Within LAK on r²SCAN geometries, an O atom (bonded to 2 In and 1 Zn; 2.73 Å from the defect) at an O vacancy holding one H (charge -1; as H on metal; the missing O was bonded to 1 Ga and 3 Zn; nearest metals Zn at 1.6 Å, Zn at 1.8 Å, Ga at 1.9 Å, Zn at 2.0 Å and In at 3.4 Å) in am-InGaZnO₄ (remark: such values missed their lab check; a learned potential made the glass; metals trap two of the electrons, and in HSE06 such forms are almost never as stable as charge +1) is found to have a nuclear quadrupole coupling constant C_Q of ¹⁷O of 4.80 MHz. An O atom (bonded to 3 Ga; 3.84 Å from the defect) at interstitial H (charge -1; as H on metal; nearest metals Ga at 1.5 Å, Ga at 2.5 Å, Ga at 2.8 Å, Ga at 3.0 Å and Ga at 3.2 Å) in am-Ga₂O₃ was studied in r²SCAN (remark: such values missed their lab check; a learned potential made the glass; usually not the lowest form at this charge; includes a lasting rearrangement of the glass), where its nuclear quadrupole coupling constant C_Q of ¹⁷O equals 5.90 MHz and its EFG asymmetry parameter η equals 0.23. Within r²SCAN, an O atom (bonded to 2 In, 1 Ga and 1 Zn; 3.17 Å from the defect) at interstitial H (charge +1; as a hydroxyl; nearest metals Zn at 2.5 Å, In at 2.8 Å, In at 2.9 Å, In at 3.0 Å and In at 3.0 Å) in amorphous InGaZnO_x (In/Ga/Zn molar ratio 10/1/1) (remark: such values missed their lab check; a learned potential made the glass; the structure isn't a minimum in HSE06; includes a lasting rearrangement of the glass) is found to have a nuclear quadrupole coupling constant C_Q of ¹⁷O of 2.73 MHz and an EFG asymmetry parameter η of 0.67. An O atom (bonded to 1 In and 2 Ga; 2.82 Å from the defect) at an O vacancy (charge +2; the missing O was bonded to 2 In and 2 Ga; nearest metals Ga at 2.1 Å, In at 2.3 Å, Ga at 2.4 Å, In at 2.7 Å and Ga at 3.3 Å) in amorphous InGaZnO_x (In/Ga/Zn molar ratio 2/3/1) was studied in LAK on r²SCAN geometries (remark: such values missed their lab check; a learned potential made the glass), where its nuclear quadrupole coupling constant C_Q of ¹⁷O equals -4.77 MHz. Within HSE06 on r²SCAN geometries, an O atom (neighbours Ga at 1.81 Å (which has 4 O), Ga at 1.83 Å (4 O), Zn at 1.93 Å (4 O); 2.66 Å from the defect) at interstitial H (charge -1; as H on metal; nearest metals In at 1.8 Å, In at 2.2 Å, Ga at 2.7 Å, Zn at 2.8 Å and Ga at 2.9 Å) in amorphous In-Ga-Zn oxide (In:Ga:Zn = 2:1:2) (remark: such values missed their lab check; a learned potential made the glass; usually not the lowest form at this charge) is found to have a nuclear quadrupole coupling constant C_Q of ¹⁷O of 5.29 MHz and an EFG asymmetry parameter η of 0.09. An O atom (bonded to 1 In, 1 Ga and 1 Zn; 3.29 Å from the defect) at an O vacancy (charge +2; the missing O was bonded to 1 Ga and 3 Zn; nearest metals Ga at 1.8 Å, Zn at 2.0 Å, Zn at 2.3 Å, Zn at 2.5 Å and Ga at 2.9 Å) in amorphous In-Ga-Zn oxide (In:Ga:Zn = 1:1:4) was studied in r²SCAN (remark: such values missed their lab check; a learned potential made the glass), where its nuclear quadrupole coupling constant C_Q of ¹⁷O equals 4.36 MHz and its EFG asymmetry parameter η equals 0.66. Within r²SCAN, an O atom (bonded to 2 Ga and 1 Zn at 1.84 to 1.96 Å) in amorphous Ga-Zn oxide (Ga:Zn = 1:1) (defect-free, quenched sample 5) (remark: such values missed their lab check; a learned potential made the glass) is found to have a nuclear quadrupole coupling constant C_Q of ¹⁷O of 4.33 MHz and an EFG asymmetry parameter η of 0.66. An O atom (bonded to 3 In and 1 Ga at 1.98 to 2.32 Å) in amorphous In-Ga-Zn oxide (In:Ga:Zn = 3:2:1) (defect-free, quenched sample 7) was studied in HSE06 on r²SCAN geometries (remark: such values missed their lab check; a learned potential made the glass; the sign means little, as η is near 1), where its nuclear quadrupole coupling constant C_Q of ¹⁷O equals -2.66 MHz. Within r²SCAN, an O atom (bonded to 4 In; 2.62 Å from the defect) at interstitial H (charge -1; as H on metal; nearest metals In at 1.8 Å, In at 1.9 Å, In at 3.0 Å, In at 3.4 Å and Zn at 3.7 Å) in amorphous ternary oxide containing indium and zinc in a mole ratio of 2 to 1 (remark: such values missed their lab check; a learned potential made the glass; usually not the lowest form at this charge; includes a lasting rearrangement of the glass) is found to have a nuclear quadrupole coupling constant C_Q of ¹⁷O of -1.29 MHz and an EFG asymmetry parameter η of 0.44. An O atom (bonded to 1 In and 2 Ga at 1.85 to 2.19 Å) in amorphous InGaZnO_x (In/Ga/Zn molar ratio 1/2/1) (undefected host, quenched structure no. 5) was studied in r²SCAN (remark: such values missed their lab check; a learned potential made the glass), where its nuclear quadrupole coupling constant C_Q of ¹⁷O equals -3.67 MHz and its EFG asymmetry parameter η equals 0.25. Within HSE06 on r²SCAN geometries, an O atom (bonded to 2 In and 2 Zn at 2.00 to 2.23 Å) in amorphous ternary oxide containing indium and zinc in a mole ratio of 1 to 5 (undefected host, quenched structure no. 5) (remark: such values missed their lab check; a learned potential made the glass) is found to have a nuclear quadrupole coupling constant C_Q of ¹⁷O of -2.81 MHz. An O atom (bonded to 1 In and 3 Ga at 1.95 to 2.33 Å) in amorphous ternary oxide containing indium and gallium in a mole ratio of 1 to 1 (undefected host, quenched structure no. 5) was studied in HSE06 on r²SCAN geometries (remark: such values missed their lab check; a learned potential made the glass), where its nuclear quadrupole coupling constant C_Q of ¹⁷O equals 2.86 MHz.